Simulation summary

Si0.5Ge0.5(100)-(2×1), with one F on each dimer atom, etch step F2(g) → F (on a further Si) + F (on its neighbour Si and a further Ge), with the surface's Si-Ge parted (the first reaction of F2 near the Si-Ge dimer bond of (*Ge)(*GeF)(*Si)SiF), at a site where one Si atom starts bonded to F at 1.59, Si at 2.36, Ge at 2.39, Ge at 2.47 Å, 1.22 nm² cell by transition-state theory on RPBE//r²SCAN+rVV10 (remark: r2SCAN+rVV10 missed its lab check on barriers; another bond may react more easily; one random arrangement of the alloy) -> log10 of the rate of crossing the barrier in s⁻¹ (from the gas at 1 Torr, per free site, 25 °C) -3.8, log10 of the rate of crossing the barrier in s⁻¹ (from the gas at 1 Torr, per free site, 250 °C) -1.0, log10 of the rate of crossing the barrier in s⁻¹ (from the gas at 1 Torr, per free site, 600 °C) 0.7
CH3CCHC(CH2)O(ads) → CH2CCHC(CH2)O(ads) + H(ads) on the Mo(110) surface by rev-vdW-DF2 -> C-H distance in the transition state (breaking bond) 1.61 Å, magnitude of the transition state's imaginary frequency (rigid slab) 965 cm-1, net Bader charge on the adsorbate in the transition state -1.90 e, zero-point correction to the forward barrier -0.15 eV
bare a-Al2O3, surface unit cell of 1.11 nm² by HSE06//r²SCAN+rVV10 (remark: one patch of a glass that a learned potential made) -> highest occupied level of the slab's upper half (relative to vacuum) -8.04 eV, lowest unoccupied level of the slab's upper half (relative to vacuum) -2.64 eV
a bilayer of α-In2Se3-type Ga2S3 (fourfold side down) on α-In2Se3-type Ga2S3 (fourfold side up) with its upper layer shifted 1/6 of the cell's long diagonal from AcBbA AcCbA stacking, sites lettered from the bottom, anions in capitals, AcBbA BaAcB is at 1/3 by r²SCAN+rVV10 (remark: not checked against measurements) -> energy relative to AcBbA BaAcB stacking 38.37 meV per unit cell, interlayer spacing between the facing atomic planes 3.469 Å
TaSi2 (tantalum disilicide) [No. 180], random distribution of Ta on the Si sublattice, defect-to-lattice-site ratio 5.8:100, corresponding to 9% of the silicon positions by r²SCAN on PBEsol geometries -> rough share of the projected density of states at the Fermi level (on Ta) 87 %, rough share of the projected density of states at the Fermi level (on Si) 13 %
the gas-phase dissociation Mo(NtBu)2H2 → Mo(NtBu)2H + H by PBE0-D3(BJ)//ωB97X-D3(BJ) (remark: not checked against measurements) -> bond dissociation energy at 0 K 2.96 eV
amorphous In-Ga oxide (In:Ga = 1:5), O atom (bonded to 1 In and 2 Ga at 1.82 to 2.16 Å), defect-free, quenched sample 2 by LAK on r²SCAN geometries (remark: such values missed their lab check; a learned potential made the glass) -> quadrupole coupling C_Q of ¹⁷O 5.64 MHz
zircon (ZrSiO4), F-for-O substitution (F_O), charge +1, atom: O with 1 Si at 1.59 Å and 2 Zr at 2.19 to 2.27 Å, 2.4 Å from the defect by PBEsol ΔSCF on r²SCAN geometries (remark: such values missed their lab check) -> core-level O 1s binding-energy shift (relative to the perfect crystal) 0.77 eV
diamond cubic elemental silicon, Ge–H defect pair (Ge_Si–H_i), total magnetic moment 1 μB for q = 0 and 0 μB for q = -1, metastable configuration at q = 0 by DD-r²SCAN (remark: one charge is never the lowest (negative U)) -> mass-weighted displacement ΔQ between the charge states (0/-1) 1.83 amu^½ Å, largest displacement of an atom between the charge states (0/-1) 0.22 Å
hydroxylated (101) face of α-cristobalite SiO2 with 4.9 OH nm⁻² present as single silanols, band of the Mo-Cl stretch of Cl bonded to Mo (one mode per cell) at the reacting site after the step O-MoCl4* + H2O + H2O → O-MoCl3(OH)* + HCl + H2O (earlier: MoCl5 binds at O-H and loses Cl as HCl), 1.6 nm² supercell by rev-vdW-DF2 (remark: not checked against measurements; the product may have lower forms; less sure, as it couples to atoms that were held) -> infrared intensity (per cell, field normal to the surface) 15 km/mol
the reaction HCl* → Cl* + H* on Al/Co-terminated CoAl(110) by rev-vdW-DF2 (remark: this method missed its lab check; the saddle is mainly another motion than the bond's breaking) -> activation barrier from the adsorbed reactant 0.02 eV, energy of the transition state relative to the gas-phase reactant -0.24 eV
Cr-doped zinc-blende AlN (41.7% of cations replaced), no applied stress, one SQS realization with cell contents Al28Cr20N48 by DFT-PBEsol (remark: not checked against measurements; an electronic state is unsure; a structure has almost no gap, so the k-mesh may be too coarse) -> energy relative to the wurtzite phase -47.1 meV per formula unit
the gas-phase dissociation CCl → C + Cl by PBE0-D3(BJ)//ωB97X-D3(BJ) (remark: not checked against measurements) -> bond dissociation energy at 0 K 4.31 eV
gas-phase ion-pair formation e⁻ + SiH2(NMe2) → SiH(NMe2)⁺ + H⁻ + e⁻ by r²SCAN-D4//ωB97X-D3(BJ) (remark: not checked against measurements) -> thermochemical threshold energy at 0 K 9.48 eV
zinc blende GaN with Sc on 66.7% of the cation sites, stress-free, one quasi-random Sc32Ga16N48 cell by DFT-r2SCAN -> lattice constant a 4.749 Å
amorphous In-Ga-Zn-O (In:Ga:Zn = 1:3:2), Zn atom (bonded to 4 O; 2.62 Å from the defect) at an O vacancy holding one H (charge -1; as H on metal; the missing O was bonded to 1 In, 1 Ga and 2 Zn; nearest metals Ga at 1.5 Å, Zn at 1.9 Å, Zn at 2.6 Å, In at 2.7 Å and Ga at 3.6 Å) by HSE06 on r²SCAN geometries (remark: such values missed their lab check; a learned potential made the glass; it may ionize in a larger cell; metals trap two of the electrons, and in HSE06 such forms are almost never as stable as charge +1) -> quadrupole coupling C_Q of ⁶⁷Zn -34.0 MHz
H at an interstitial site in amorphous In-Zn oxide (In:Zn = 2:1 at. ratio) by HISS (remark: a learned potential made the glass; not checked against measurements) -> standard deviation over samples of the transition level (+1/-1, between each charge's most stable site, counting only the hydride at -1) 0.13 eV
CH3CCH2* → CH3CCH* + H* on C49 TiSi2(021) (Si-terminated, a < c < b setting) by optB88-vdW//rev-vdW-DF2 (remark: the same calculation in rev-vdW-DF2 missed its lab check) -> activation barrier from the adsorbed reactant 0.62 eV
anatase TiO2 with 1 Sc for Ti and 1 Ta for Ti in 8 formula units, lowest arrangement found, stress-free, space group P-42m, the ideal anatase cell's axes a ≤ b, single domain at 0 K and fixed strain by DFT (LDA) (remark: the same calculation in r2SCAN+rVV10 missed its lab check) -> mean static permittivity 50.6, static permittivity along a 65.2, static permittivity along b 65.2, static permittivity along c 21.5
polar orthorhombic (Pca21) ZrO2 with Y on 12.5% of the cation sites and Nb on 12.5% of the cation sites, stress-free, one quasi-random Zr24Y4Nb4O64 cell, single domain, axis 1 the long one and 3 along the polarization as counted from fluorite by DFT-HSE06 (remark: not checked against measurements) -> elastic constant C44 80 GPa, elastic constant C55 60 GPa, elastic constant C66 104 GPa
ZrCp(NMe2)3 adsorbed on amorphous Si3N4 with 4.3 NH2 and 4.3 NH per nm², associative (non-dissociative) adsorption at 0.86 nm⁻² by r²SCAN+rVV10 (remark: partly dissociated, with a bond stretched by over 18%; one small patch, and a learned potential made the glass; the surface is metastable, as it has a lower form; a bond of the surface opens) -> net Bader charge on the adsorbate -0.04 e, vacuum level shift on adsorption -0.51 eV
H2O adsorbate on a bare m-ZrO2(001) slab, coverage 0.93 per nm², reacted: split into OH (on Zr) and H (on O), 1 O-H bond opened by r²SCAN+rVV10 (remark: the surface is metastable, as it has a lower form; other products may be lower) -> reactive adsorption energy from the gas (negative if exothermic) -2.47 eV
aqueous-phase ligand exchange between [Zr(OH)4(H2O)2] and HF yielding [ZrF(OH)3(H2O)2] + H2O by ωB97M-V/C-PCM//B3LYP-D4 with no outer waters (remark: not checked against measurements, and ωB97M-V/SMD's mean absolute error on binding constants is 8.1 log units) -> log10 of the equilibrium constant at 25 °C 11.3
gas-phase ion-pair formation e⁻ + AlMe2(OiPr) → AlMe(OiPr)⁺ + CH3⁻ + e⁻ by ωB97M-V//ωB97X-D3(BJ) (remark: not checked against measurements) -> thermochemical threshold energy at 0 K 9.71 eV